First-principles data

compound; space group; case; method; remark; result
gas-phase reaction MoHF5 → MoF4 + HF; -; -; transition-state theory on ωB97M(2)//PBE0-D3(BJ); "not checked against measurements; the products need a change of spin"; "log10 of the high-pressure rate constant in s⁻¹ (200 °C) 6.0; log10 of the high-pressure rate constant in s⁻¹ (300 °C) 7.3; log10 of the high-pressure rate constant in s⁻¹ (400 °C) 8.3"
amorphous HfO2 with 6.7 OH/nm²; -; "H2O adsorbed on a full inhibitor layer of butanethiol (bound by BuSH + OH* → C4H9S* + H2O; 3.3 per nm²), cell footprint 1.19 nm²"; transition-state theory on optB88-vdW//r2SCAN+rVV10; "r2SCAN+rVV10 missed its lab check on layers' densities and losses; one patch of a glass that a learned potential made"; "Arrhenius activation energy of molecular desorption (250 °C) 0.48 eV; log10 of the rate constant of molecular desorption in s⁻¹ (150 °C) 10.4; log10 of the rate constant of molecular desorption in s⁻¹ (250 °C) 11.5; log10 of the rate constant of molecular desorption in s⁻¹ (350 °C) 12.3; log10 of the rate constant of molecular desorption in s⁻¹ (450 °C) 12.8"
free pair of neutral rhodium and mercury atoms; -; lowest potential curve found, separated-atom asymptote set to zero; scalar-relativistic LDA; not checked against measurements; interaction energy (2.6 Å apart) -1.357 eV
cleavage of the MoF2Cl3–Cl bond in gas-phase MoF2Cl4; -; -; ωB97M-V//ωB97X-D3(BJ); "not checked against measurements; far from the other functionals"; bond dissociation energy at 0 K 1.15 eV
free pair of neutral rubidium and iridium atoms; -; lowest potential curve found, separated-atom asymptote set to zero; scalar-relativistic PBE0; "not checked against measurements; lacks spin-orbit coupling, which matters here"; "interaction energy (1.1 Å apart) 142.0 eV; interaction energy (1.2 Å apart) 88.99 eV; interaction energy (1.3 Å apart) 55.80 eV; interaction energy (1.4 Å apart) 34.68 eV; interaction energy (1.5 Å apart) 21.16 eV; interaction energy (1.6 Å apart) 12.53 eV"
Nb; Im-3m; freestanding NW (wire axis ∥ [110], D = 0.83 nm), 14 atoms per unit cell; r²SCAN; -; "share of the bulk's bonds lost in the ideal cut (bonds of up to 3.45 Å) 37 %; share of undercoordinated atoms in the ideal cut 86 %"
InGaZnO4 (amorphous); -; "O atom (bonded to 1 In, 2 Ga and 1 Zn; 3.18 Å from the defect) at interstitial H (charge +1; as a hydroxyl; nearest metals In at 2.3 Å, Ga at 2.4 Å, In at 2.5 Å, Ga at 2.6 Å and Ga at 2.9 Å)"; r²SCAN; "not checked against measurements; a learned potential made the glass; without the cell's charged background, about 0.2 eV higher per unit of positive charge; with the core hole its sign may differ"; "initial-state O 1s binding-energy shift (relative to its element's mean in the defect-free film) -0.07 eV; initial-state O 1s binding-energy shift (relative to the same atom without the defect) -0.01 eV"
amorphous Ga-Zn oxide (Ga:Zn = 2:1); -; "Ga atom (neighbours O at 1.90, 1.90, 1.90 and 1.99 Å; nearest metal Zn at 2.85 Å; 1.7 Å from the defect) with the most spin in its sphere at an O vacancy (charge +1; the missing O was bonded to 2 Ga and 1 Zn; nearest metals Zn at 1.6 Å, Ga at 1.7 Å, Ga at 3.1 Å, Ga at 3.3 Å and Ga at 3.3 Å)"; HSE06 on r2SCAN geometries; "not checked against measurements; a learned potential made the glass; this method's Ga and In couplings were 30 to 70% too small in two measured radicals; the isotropic part lacks core polarization; this form is never the stable one in HSE06"; "isotropic ⁶⁹Ga hyperfine coupling 1387 MHz; principal ⁶⁹Ga hyperfine value (smallest in size) 1333 MHz; principal ⁶⁹Ga hyperfine value (middle in size) 1335 MHz; principal ⁶⁹Ga hyperfine value (largest in size) 1493 MHz"
Si; -; complex of a substitutional tin atom and hydrogen in an interstitial position (Sn_Si–H_i), charge state +1, Cs symmetry; r²SCAN; -; "bond length H-Si (at the defect, 64-site cell, one k-point) 1.524 Å; net spin moment 0 μB"
Al3Ti; I4/mmm; vacancies created by randomly removing Ti atoms, D0₂₂-type, defect concentration 25% on the titanium sublattice, 6.2 per 100 sites overall; GGA-PBEsol; -; density of states at the Fermi level 0.46 states/(eV atom)
the aqueous cleavage of the Ge-Ge bond of Ge(GeH3)F2-GeH3 (a cluster model of germanium) by OH⁻; -; 3 further explicit waters, etchant at 1 mol/L, associative path; ωB97M-V/C-PCM//B3LYP-D4; "this method missed its lab check; no saddle was found, so a constrained structure stands in for it"; Gibbs energy of the second transition state relative to the separated reactants (Ge-Ge breaks, 25 °C) 41.5 kJ/mol
amorphous In-Ga-Zn-O (In:Ga:Zn = 3:1:1); -; O atom (neighbours Ga at 1.94 Å (which has 4 O), In at 2.07 Å (4 O), In at 2.19 Å (6 O), In at 2.30 Å (6 O)), quenched sample no. 2, free of defects; LAK ΔSCF on r2SCAN geometries; "not checked against measurements; a learned potential made the glass"; core-level O 1s binding-energy shift (relative to its element's mean in the defect-free film) 0.95 eV
the reaction Mo(NH)Br* + H* → Mo(NH)* + HBr* on Mo/N-terminated β-Mo2N(001); -; -; r2SCAN+rVV10//rev-vdW-DF2; "the same calculation in rev-vdW-DF2 missed its lab check; probably too high; only an estimate, as no saddle converged; the top lies below the separated reactants or products"; activation barrier from the separately adsorbed reactants 2.94 eV
alpha-GeSe; Pnma; titanium replacing germanium (Ti_Ge); HSE06; "a further charge may be stable; this method missed its lab check"; highest stable charge 1 e
graphite(0001) surface; -; one impact of a neutral 14 eV Ar atom, projectile launched 45° from the normal, aimed to miss one top-layer carbon atom by 1.47 Å and another by 0.92 Å, 0 K substrate, depths taken from the highest host atom, negative above it; r2SCAN molecular dynamics; one trajectory, not a mean; "gain in potential energy (at 1.3 fs) -0.03 eV; gain in potential energy (at 9.2 fs) 0.05 eV; gain in potential energy (at 17.2 fs) 0.52 eV; gain in potential energy (at 25.4 fs) 2.28 eV; gain in potential energy (at 34.8 fs) 4.72 eV; gain in potential energy (at 46.1 fs) 4.64 eV"
the 180° domain wall on (21-30) in wurtzite MgTe; -; an IDB* with a kink every 2½ cells, whose step moves those kinks; LDA on r2SCAN+rVV10 geometries; not checked against measurements; "wall energy 82.3 mJ/m²; barrier for the whole wall to move one step 54.4 mJ/m²"